DFT results

Crystal	Space group	Method	Remark	Result
rhombohedral CuIn₂Al₂F₁₅	R3̄c, #167	r2SCAN+rVV10	the magnetic order is undecided	maximum on-site magnetic moment 1.24 μB; saturation magnetization 0.10 T; ferromagnetic stabilization energy relative to the lowest competing magnetic order 0.0 meV per magnetic atom
triclinic Ag₈Mn₇ThF₄₈	P1̄, #2	r2SCAN+U	-	maximum on-site magnetic moment 2.49 μB; saturation magnetization 0.18 T; ferromagnetic stabilization energy relative to the lowest competing magnetic order -15 meV per magnetic atom
hexagonal Pr₇Ni₂₉Ru₆	P6̄, #174	r²SCAN	4f moments left out	maximum on-site magnetic moment 0.90 μB; saturation magnetization 0.32 T; Fermi-level spin polarization magnitude 29 %; ferromagnetic stabilization energy relative to the lowest competing magnetic order 9.3 meV per magnetic atom
tetragonal Ca₈Mo₇O₂₈(AsO₄)	P4̄, #81	r2SCAN+U	the magnetic order is undecided	maximum on-site magnetic moment 0.15 μB; saturation magnetization 0.02 T; Fermi-level spin polarization magnitude 98 %
monoclinic Eu₆ClF₁₃	P2₁/c, #14	r²SCAN	the magnetic order is undecided	maximum on-site magnetic moment 6.58 μB; saturation magnetization 1.56 T; Fermi-level spin polarization magnitude 100 %; ferromagnetic stabilization energy relative to the lowest competing magnetic order 0.0 meV per magnetic atom
tetragonal Co₃NiGa₂	P4/mmm, #123	r²SCAN	-	maximum on-site magnetic moment 2.19 μB; saturation magnetization 0.88 T; Fermi-level spin polarization magnitude 57 %; ferromagnetic stabilization energy relative to the lowest competing magnetic order 11 meV per magnetic atom
MgCrPt4	P4/mmm	r²SCAN	the magnetic order is undecided	maximum on-site magnetic moment 3.19 μB; saturation magnetization 0.00 T; Fermi-level spin polarization magnitude 0.00 %; ferromagnetic stabilization energy relative to the lowest competing magnetic order -1 meV per magnetic atom
orthorhombic RbCu₁₀MnSb₄S₁₂Cl	Fmm2, #42	HSE06	-	maximum on-site magnetic moment 4.22 μB; saturation magnetization 0.09 T